Formula; Symmetry; Method; Formation energy per atom [eV/atom]; lab value
rhombohedral BaTiO3; R3m; r²SCAN; -3.41; BaTiO3 (P4mm): formation enthalpy -1659.8 kJ/mol (298 K)
Rb3Cd2Br2F5; #139; PBEsol; -2.15; -